transition-state theory on ωB97M-V//r2SCAN+rVV10 run on amorphous HfO2 with 6.7 × 10¹⁴ F atoms/cm², reaction F* + Hf(NEtMe)4 → NEtMe* + HfF(NEtMe)3 (Hf(NEtMe)4 = tetrakis(ethylmethylamido)hafnium), 1.19 nm² supercell, gas pressure 10 Pa (remark: not checked against measurements; one patch of a glass that a learned potential made; the slab has a lower form) finished: E_A (Arrhenius) for volatile product desorption at 250 °C = 2.18 eV, log10 of the desorption rate constant of the gaseous product in s⁻¹ at 250 °C = 1.4
transition-state theory on optB88-vdW//r2SCAN+rVV10 run on amorphous Si3N4 with 4.3 NH2 and 4.3 NH per nm², carrying the product of RuCpEt(CO)2 → RuC9H10O2* (with new covalent bonds), reaction Ru(C5H5)Et(CO)2* + H2 → RuHEt(CO)2* + CpH, 1.16 nm² supercell, gas pressure 10 Pa (remark: not checked against measurements; its edge-sharing tetrahedra may be unusually reactive; one patch of a glass that a learned potential made; the reference surface relaxed to a lower form; the slab has a lower form) finished: E_a(from adsorbed state, 250 °C) in the Arrhenius rate law = 1.71 eV, decadic logarithm of the rate coefficient in s⁻¹ for reaction out of the adsorbed state at 250 °C = -5.2, log10 of the reverse rate constant in s⁻¹ at 250 °C = 9.5, E_A (Arrhenius) for volatile product desorption at 250 °C = 0.70 eV, log10 of the desorption rate constant of the gaseous product in s⁻¹ at 250 °C = 10.7, log10 of the reaction probability at 250 °C = -18.0
transition-state theory on optB88-vdW//r2SCAN+rVV10 run on α-cristobalite SiO2(101) with 4.9 Si-H per nm², reaction Mo(PhEt)2 → Mo(PhEt)* + PhEt (Mo(PhEt)2 = bis(ethylbenzene)molybdenum), 1.63 nm² cell, gas at 10 Pa (remark: r2SCAN+rVV10 missed its lab check on sticking probabilities; a lower path may exist; from a constrained structure, not a true saddle; with estimated vibrations) finished: log10 of the site-normalized net reaction rate in s⁻¹ at 150 °C, with competing channels neglected = -20.9, log10 of the site-normalized net reaction rate in s⁻¹ at 250 °C, with competing channels neglected = -17.0, log10 of the site-normalized net reaction rate in s⁻¹ at 350 °C, with competing channels neglected = -14.3, log10 of the site-normalized net reaction rate in s⁻¹ at 450 °C, with competing channels neglected = -12.3
optB88-vdW//r2SCAN+rVV10 run on clean TiN(100), reaction [C2H6N]* + WCl5 → Cl* + [C2H6N]WCl4* at a full inhibitor layer of bis(dimethylamino)dimethylsilane (bound by SiMe2(NMe2)2 → SiC4H12N* + C2H6N*; 1.1 per nm²), lateral cell area: 1.78 nm² (remark: not checked against measurements; in the adsorbed product the ligand only bridges to the surface; its electronic state is in doubt; other bonds change too) finished: reaction energy from the separated reactants to the adsorbed products = -4.35 eV
transition-state theory on rev-vdW-DF2//r2SCAN+rVV10 run on bare molybdenum(110), reaction Al(iBu)3 → Al(iBu)2* + iBu* (Al(iBu)3 = triisobutylaluminium) at a full inhibitor layer of butanethiol (bound by BuSH → C4H9S* + ½ H2; 5.9 per nm²), less one molecule per cell,, 1.54 nm² supercell, gas pressure 10 Pa (remark: not checked against measurements; a surface atom is drawn up, over an unknown barrier; from a constrained structure, not a true saddle; with estimated vibrations) finished: decadic logarithm of the rate coefficient in s⁻¹ for reaction out of the adsorbed state at 250 °C = -45.4
transition-state theory on optB88-vdW//r2SCAN+rVV10 run on bare copper(111), (1-ethyl-1,4-cyclohexadiene)(ethylbenzene)ruthenium adsorbed on a full inhibitor layer of aniline (bound by aniline → C6H6N* + ½ H2; 5.4 per nm²), lateral cell area: 1.48 nm² (remark: not checked against measurements; with estimated vibrations) finished: decadic logarithm of the molecular desorption rate constant in s⁻¹ at 150 °C = 9.4, decadic logarithm of the molecular desorption rate constant in s⁻¹ at 250 °C = 11.3, decadic logarithm of the molecular desorption rate constant in s⁻¹ at 350 °C = 12.5
r2SCAN+rVV10 run on bare Ru(10-10), reaction MoCl5 → MoCl4* + Cl* at a full inhibitor layer of aniline (bound by aniline → C6H6N* + ½ H2; 3.3 per nm²), less one molecule per cell,, 0.92 nm² cell (remark: not checked against measurements; its electronic state is in doubt; r2SCAN+rVV10's magnetism here may be an artefact; the inhibitors move aside, over an unknown barrier) finished: reaction energy from the separated reactants to the adsorbed products = -3.12 eV
transition-state theory on r2SCAN+rVV10 run on 4H-SiC(0001) surface with each outermost Si atom capped by a single H, (cyclopentadienyl)tris(dimethylamido)hafnium adsorbed, 0.98 nm² supercell, gas pressure 10 Pa (remark: not checked against measurements; on the hexagonally stacked one of this polytype's two terraces) finished: log10 of the fractional coverage of physisorbed or chemisorbed intact molecules in equilibrium with the gas at 250 °C, not counting reactions = -9.8
transition-state theory on r2SCAN+rVV10 run on Si0.5Ge0.5(100)-(2×1), with one H on each dimer atom, reaction Ge-H* + Ru(EtCp)2 → Ge-Ru(EtCp)* + EtCpH (Ru(EtCp)2 = bis(ethylcyclopentadienyl)ruthenium), 1.22 nm² cell, gas at 10 Pa (remark: this method missed its lab check on sticking probabilities; one random arrangement of the alloy) finished: log10 of the site-normalized net reaction rate in s⁻¹ at 150 °C, with competing channels neglected = -17.3, log10 of the site-normalized net reaction rate in s⁻¹ at 250 °C, with competing channels neglected = -13.5, log10 of the site-normalized net reaction rate in s⁻¹ at 350 °C, with competing channels neglected = -11.3, log10 of the site-normalized net reaction rate in s⁻¹ at 450 °C, with competing channels neglected = -9.8
transition-state theory on r2SCAN+rVV10 run on bare tungsten(110), HfCl4 adsorbed on a full inhibitor layer of acetone (bound by acetone → C3H5O* + ½ H2; 4.7 per nm²), less one molecule per cell,, 1.48 nm² supercell, gas pressure 10 Pa (remark: not checked against measurements; with estimated vibrations) finished: log10 of the fractional coverage of physisorbed or chemisorbed intact molecules in equilibrium with the gas at 250 °C, not counting reactions = -6.9
optB88-vdW//r2SCAN+rVV10 run on amorphous Al2O3 with 7.2 OH per nm², reaction [C6H6N]* + GaCl3 → Cl* + [C6H6N]GaCl2 at a full inhibitor layer of aniline (bound by aniline + OH* → C6H6N* + H2O; 4.5 per nm²), 1.11 nm² cell (remark: not checked against measurements; an unconfirmed saddle; one patch of a glass that a learned potential made; the slab has a lower form) finished: energy of the transition state with respect to the separated reactants = 1.05 eV, surface reaction barrier starting from the adsorbed state = 1.69 eV
transition-state theory on HSE06-D3(BJ)//r2SCAN+rVV10 run on native oxide of molybdenum, modeled as amorphous MoO3 with 4.1 OH per nm², reaction O-H* + HfCl4 → O-HfCl3* + HCl at a full inhibitor layer of pyridine (bound by pyridine → C5H4N* + H*; 2.0 per nm²), 1.46 nm² supercell, gas pressure 10 Pa (remark: not checked against measurements; a structure isn't fully relaxed; from a constrained structure, not a true saddle; its electronic state is in doubt; one patch of a glass that a learned potential made; with estimated vibrations) finished: log10 of the reverse rate constant in s⁻¹ at 250 °C = 12.7